V2AlC (0001) (P63/mmc)/KPrTe2 (10-14) (R-3m) interface by r2SCAN+rVV10 → shortest interfacial contact distance 2.68 angstrom, interface dipole (ID) 1.76 eV